When the product-side complex on the gas-phase ligand-exchange pathway from ZrF4 + GeH4 to ZrHF3 + GeH3F (spin singlet) is calculated with ωB97X-D3(BJ), the entropy change from the isolated reactants at 298 K and 1 bar is -110.6 J/(mol K) and the Hirshfeld group charge Q of the atoms originating from the first reactant is -0.18 e.

We ran ωB97X-D3(BJ) on the reactant complex of the gas-phase protolysis Hf(NH2)2F2 + NH3 → Hf(NH2)3F + HF (singlet) and found that its entropy change from the isolated reactants at 298 K and 1 bar is -140.6 J/(mol K) and its Hirshfeld group charge Q of the atoms originating from the first reactant is -0.26 e.

We ran ωB97X-D3(BJ) on the product complex of the gas-phase abstraction Ni(tmeda)Cl2 + O → Ni(CH3N(CH2)CH2CH2N(CH3)CH3)Cl2 + OH (triplet; tmeda: tetramethylethylenediamine) (remark: spin-contaminated) and found that its entropy change from the isolated reactants at 298 K and 1 bar is -122.8 J/(mol K), its r_Ni–O (extra reactant–reactant bond) is 2.00 Å, its Mayer bond index of the additional Ni–O bond joining the two reactants is 0.46, its r_Cl–O (extra reactant–reactant bond) is 2.41 Å, its Mayer bond index of the additional Cl–O bond joining the two reactants is 0.35 and its Hirshfeld group charge Q of the atoms originating from the first reactant is 0.20 e.

When the reactant complex of the gas-phase ligand exchange Rh(acac)(cod) + Al(CH3)2Cl → Rh(cod)Cl + Al(acac)(CH3)2 (singlet; acac: acetylacetonate, cod: 1,5-cyclooctadiene) is calculated with ωB97X-D3(BJ), the entropy change from the isolated reactants at 298 K and 1 bar is -186.8 J/(mol K) and the Hirshfeld group charge Q of the atoms originating from the first reactant is 0.29 e.

We ran ωB97X-D3(BJ) on an intermediate of the gas-phase ligand exchange Ti(N(CH3)2)2Cl2 + BH3 → TiH(N(CH3)2)2Cl + BH2Cl (singlet, with both the old and the new bonds) and found that its entropy change from the isolated reactants at 298 K and 1 bar is -159.8 J/(mol K), its r_Ti–B (extra reactant–reactant bond) is 2.32 Å, its Mayer bond index of the additional Ti–B bond joining the two reactants is 0.33, its r_Ti–H (extra reactant–reactant bond) is 2.16 Å, its Mayer bond index of the additional Ti–H bond joining the two reactants is 0.15 and its Hirshfeld group charge Q of the atoms originating from the first reactant is 0.15 e.

We ran ωB97X-D3(BJ) on the reactant adduct in the vapor-phase ligand-exchange step BBr(CH3)2 + Al(CH3)3 → B(CH3)3 + Al(CH3)2Br (spin singlet) and found that its entropy change from the isolated reactants at 298 K and 1 bar is -159.1 J/(mol K) and its Hirshfeld group charge Q of the atoms originating from the first reactant is 0.22 e.

When the reactant-side complex of gas-phase oxygen transfer RhCl(PF3)2 + N2O → RhOCl(PF3)2 + N2 (spin singlet) is calculated with ωB97X-D3(BJ), the entropy change from the isolated reactants at 298 K and 1 bar is -149.8 J/(mol K) and the Hirshfeld group charge Q of the atoms originating from the first reactant is -0.14 e.

We ran ωB97X-D3(BJ) on the reactant complex of the gas-phase insertion TaH3Cp2 + SiHCl → TaH2(SiH2Cl)Cp2 (spin singlet) and found that its entropy change from the isolated reactants at 298 K and 1 bar is -167.1 J/(mol K) and its Hirshfeld group charge Q of the atoms originating from the first reactant is 0.30 e.

We ran ωB97X-D3(BJ) on an intermediate minimum on the potential energy surface for the gas-phase ligand exchange Pt(CH2CHCH2)2 + AlH3 → PtH(CH2CHCH2) + AlH2(CH2CHCH2) (singlet state, old and new bonds both present) and found that its entropy change from the isolated reactants at 298 K and 1 bar is -142.3 J/(mol K), its r_Pt–Al (extra reactant–reactant bond) is 2.60 Å, its Mayer bond index of the additional Pt–Al bond joining the two reactants is 0.39 and its Hirshfeld group charge Q of the atoms originating from the first reactant is 0.19 e.

When the reactant complex of the gas-phase protolysis IrClF5 + HCl → IrCl2F4 + HF (quartet) is calculated with ωB97X-D3(BJ), the entropy change from the isolated reactants at 298 K and 1 bar is -126.2 J/(mol K), the Cl-Cl bond length, additional bond between the reaction partners is 2.57 Å, the Mayer bond order (MBO) of the additional Cl···Cl interaction between the reactants is 0.47, the Hirshfeld group charge Q of the atoms originating from the first reactant is -0.10 e and the sum of atomic spin populations over the first reactant is 2.41.

We ran ωB97X-D3(BJ) on the product complex of the gas-phase ligand exchange Ir(Me-amd)(CO)2 + AlH3 → IrH(CO)2 + AlH2(Me-amd) (singlet; Me-amd: N,N'-dimethylacetamidinate) and found that its entropy change from the isolated reactants at 298 K and 1 bar is -166.6 J/(mol K), its r_Ir–Al (extra reactant–reactant bond) is 2.45 Å, its Mayer bond index of the additional Ir–Al bond joining the two reactants is 0.74 and its Hirshfeld group charge Q of the atoms originating from the first reactant is 0.16 e.

We ran ωB97X-D3(BJ) on the TiCl4···CH3CH2OH precursor complex on the gas-phase protolysis pathway to Ti(CH3CH2O)Cl3 + HCl (spin singlet) and found that its entropy change from the isolated reactants at 298 K and 1 bar is -148.4 J/(mol K) and its Hirshfeld group charge Q of the atoms originating from the first reactant is -0.22 e.